Simulation summary

β-Si$_3$N$_4$(0001) surface with 6.0 NH$_2$ and 6.0 NH groups per nm², etch step (*N)2(*NH)Si(NH2) + HF(g) → (*N)(*NH)SiF(NH2) + *NH (HF breaking the Si-N back bond (to *N)), cell area 1.50 nm² / transition-state theory on HSE06-D3(BJ)//r2SCAN+rVV10 (remark: r2SCAN+rVV10 missed its lab check on barriers; a higher saddle may lie on the way) / log10(rate/s⁻¹) per free site, from the gas at 1 Torr and 250 °C -10.7 / log10(rate/s⁻¹) per free site, from the gas at 1 Torr and 600 °C -5.4 / log10 k (k in s⁻¹) at 25 °C, starting from the adsorbed state -22.1 / log10 k (k in s⁻¹) at 250 °C, starting from the adsorbed state -7.3 / log10 k (k in s⁻¹) at 600 °C, starting from the adsorbed state 0.6
hydroxylated α-cristobalite SiO$_2$(101) (4.9 OH/nm², single silanols), etch step (*O)3TiF + HF(g) → (*O)2TiF2···*OH (HF adding across the Ti-O back bond; Ti in place of the reacting Si atom), in-plane cell area of 1.63 nm² / transition-state theory on HSE06-D3(BJ)//r2SCAN+rVV10 with a ωB97M-V cluster correction (remark: r2SCAN+rVV10 missed its lab check on barriers) / log10(r/s⁻¹) for barrier crossing per vacant site from the gas at 1 Torr and 25 °C 2.7 / log10(r/s⁻¹) for barrier crossing per vacant site from the gas at 1 Torr and 250 °C 2.6 / log10(r/s⁻¹) for barrier crossing per vacant site from the gas at 1 Torr and 600 °C 2.6 / log₁₀ of the surface reaction rate constant k (s⁻¹) from the adsorbed state at 25 °C 6.8 / log₁₀ of the surface reaction rate constant k (s⁻¹) from the adsorbed state at 250 °C 9.5 / log₁₀ of the surface reaction rate constant k (s⁻¹) from the adsorbed state at 600 °C 10.9
adsorbate-free amorphous HfO$_2$, etch step PF3(g) → F (on 1 Hf) + PF2 (on 1 O) (PF3 breaking its P-F bond), cell area 1.19 nm² / transition-state theory on rev-vdW-DF2//r2SCAN+rVV10 (remark: not checked against measurements; a lower path may exist; one patch of a glass that a learned potential made) / log10(rate/s⁻¹) per free site, from the gas at 1 Torr and 600 °C 3.9 / log10 k (k in s⁻¹) at 25 °C, starting from the adsorbed state 9.7 / log10 k (k in s⁻¹) at 250 °C, starting from the adsorbed state 10.8 / log10 k (k in s⁻¹) at 600 °C, starting from the adsorbed state 11.4
H-covered Si(001)-2×1, reaction SnCl4(g) + H* → SnCl3* + HCl(g) (exchange with a surface group; the two bonds swap partners) at a surface Si atom, 2.36 nm² cell / transition-state theory on RPBE//r2SCAN+rVV10 (remark: not checked against measurements; a higher saddle may lie on the way; other bonds change too) / log10(rate/s⁻¹) per free site from the gas at 1 Torr, 400 °C -11.8 / log10(rate/s⁻¹) per free site from the gas at 1 Torr, 600 °C -8.6 / log10(rate/s⁻¹) per free site from the gas at 1 Torr, 800 °C -6.5 / log10(rate/s⁻¹) per free site from the gas at 1 Torr, 1000 °C -5.0
otherwise hydrogen-covered (000$\bar{1}$) face of 4H-SiC with bilayer steps, reaction SiCl4(g) → SiCl3* + Cl* (dissociative adsorption) at two neighbouring atoms of a step's edge (bare Si and bare Si), surface supercell of 2.62 nm² / transition-state theory on rev-vdW-DF2//r2SCAN+rVV10 (remark: r2SCAN+rVV10 missed its lab check on barriers; a spin crossing wasn't calculated; a structure isn't fully relaxed; its electronic state is in doubt) / log10(rate/s⁻¹) per free site from the gas at 1 Torr, 1100 °C 2.9 / log10(rate/s⁻¹) per free site from the gas at 1 Torr, 1350 °C 2.9 / log10(rate/s⁻¹) per free site from the gas at 1 Torr, 1600 °C 2.9
otherwise H-saturated Si(001)(2×1), reaction C2H2(g) → C2H2* (addition to dangling bonds; one C atom bonds to each site) at the two atoms of one dimer (bare Ge and bare Ge), surface supercell of 2.36 nm² / transition-state theory on rev-vdW-DF2//r2SCAN+rVV10 (remark: r2SCAN+rVV10 missed its lab check on barriers) / log10(rate/s⁻¹) per free site from the gas at 1 Torr, 400 °C 4.1 / log10(rate/s⁻¹) per free site from the gas at 1 Torr, 600 °C 3.9 / log10(rate/s⁻¹) per free site from the gas at 1 Torr, 800 °C 3.7 / log10(rate/s⁻¹) per free site from the gas at 1 Torr, 1000 °C 3.7 / log10 k (s⁻¹) for barrier crossing from the adsorbed state, 400 °C 10.3 / log10 k (s⁻¹) for barrier crossing from the adsorbed state, 600 °C 10.7
hydroxylated m-ZrO$_2$($\bar{1}$11) (4.5 bridging OH nm⁻²), reaction O-Zr(C5H5)(NMe2)2* + H2O → O-Zr(C5H5)(NMe2)(OH)* + HNMe2 (co-reactant's ligand exchange; following O-H* + ZrCp(NMe2)3 → O-Zr(C5H5)(NMe2)2* + HNMe2; the grafted Zr is bonded to two O of the surface), surface supercell of 1.33 nm² / transition-state theory on ωB97M-V//r2SCAN+rVV10 (remark: r2SCAN+rVV10 missed its lab check on barriers; a higher saddle may lie on the way; the barrier may be largely the molecule's release from another site) / log10(rate/s⁻¹) per free site from the gas at 1 Torr, 300 °C -4.3 / log10(rate/s⁻¹) per free site from the gas at 1 Torr, 400 °C -3.4 / log10 k (s⁻¹) for barrier crossing from the adsorbed state, 100 °C -10.7 / log10 k (s⁻¹) for barrier crossing from the adsorbed state, 200 °C -5.8 / log10 k (s⁻¹) for barrier crossing from the adsorbed state, 300 °C -2.6 / log10 k (s⁻¹) for barrier crossing from the adsorbed state, 400 °C -0.3
bare anatase TiO$_2$(101), etch step HF(g) → F (on 1 Ti) + H (on 1 O) (HF splitting its H-F bond, starting over Ti and O), cell area 1.16 nm² / transition-state theory on HSE06-D3(BJ)//r2SCAN+rVV10 (remark: not checked against measurements) / log10(rate/s⁻¹) per free site, from the gas at 1 Torr and 600 °C 4.6 / log10 k (k in s⁻¹) at 25 °C, starting from the adsorbed state 10.1 / log10 k (k in s⁻¹) at 250 °C, starting from the adsorbed state 11.0 / log10 k (k in s⁻¹) at 600 °C, starting from the adsorbed state 11.5
bare Mo(110), etch step CF4(g) → CF3 (on 3 Mo) + F (on 3 Mo) (CF4 breaking its C-F bond), 1.12 nm² cell / transition-state theory on rev-vdW-DF2//r2SCAN+rVV10 (remark: not checked against measurements) / log10(rate/s⁻¹) per free site, from the gas at 1 Torr and 25 °C -12.2 / log10(rate/s⁻¹) per free site, from the gas at 1 Torr and 250 °C -5.4 / log10(rate/s⁻¹) per free site, from the gas at 1 Torr and 600 °C -1.5 / log10 k (k in s⁻¹) at 25 °C, starting from the adsorbed state -3.9
TiN(111), with a full layer of O in the places of the next N, and H on one O in three, reaction O-H* + MoO2Cl2 → O-MoO2Cl* + HCl (first ligand exchange), surface supercell of 0.93 nm² / transition-state theory on rev-vdW-DF2//r2SCAN+rVV10 (remark: r2SCAN+rVV10 missed its lab check on barriers; the path was followed in a higher electronic state) / log10(rate/s⁻¹) per free site from the gas at 1 Torr, 200 °C 2.9 / log10(rate/s⁻¹) per free site from the gas at 1 Torr, 300 °C 2.5 / log10(rate/s⁻¹) per free site from the gas at 1 Torr, 400 °C 2.3 / log10 k (s⁻¹) for barrier crossing from the adsorbed state, 100 °C 3.3 / log10 k (s⁻¹) for barrier crossing from the adsorbed state, 200 °C 5.3 / log10 k (s⁻¹) for barrier crossing from the adsorbed state, 300 °C 6.6
H-covered AlN(000-1), reaction Ga(CH3)3(g) + H* → Ga(CH3)2* + CH4(g) (exchange with a surface group; the molecule's C atom bonds to the surface group's H atom, and the rest of the molecule stays on the surface) at a surface N atom, H on three top atoms in four, 1.00 nm² cell / transition-state theory on HSE06-D3(BJ)//r2SCAN+rVV10 (remark: not checked against measurements) / log10(rate/s⁻¹) per free site from the gas at 1 Torr, 1100 °C 1.5 / log10(rate/s⁻¹) per free site from the gas at 1 Torr, 1350 °C 1.3 / log10(rate/s⁻¹) per free site from the gas at 1 Torr, 1600 °C 1.3 / log10 k (s⁻¹) for barrier crossing from the adsorbed state, 1100 °C 8.8 / log10 k (s⁻¹) for barrier crossing from the adsorbed state, 1350 °C 9.6 / log10 k (s⁻¹) for barrier crossing from the adsorbed state, 1600 °C 10.2
H-terminated Ge(001)-(2×1), reaction SiH2Cl2(g) + H* → SiH2Cl* + HCl(g) (exchange with a surface group; the two bonds swap partners) at a surface Ge atom, surface supercell of 2.56 nm² / transition-state theory on rev-vdW-DF2//r2SCAN+rVV10 (remark: not checked against measurements) / log10(rate/s⁻¹) per free site from the gas at 1 Torr, 300 °C -9.2 / log10(rate/s⁻¹) per free site from the gas at 1 Torr, 400 °C -7.4 / log10(rate/s⁻¹) per free site from the gas at 1 Torr, 500 °C -6.1 / log10 k (s⁻¹) for barrier crossing from the adsorbed state, 300 °C 0.0 / log10 k (s⁻¹) for barrier crossing from the adsorbed state, 400 °C 1.9 / log10 k (s⁻¹) for barrier crossing from the adsorbed state, 500 °C 3.3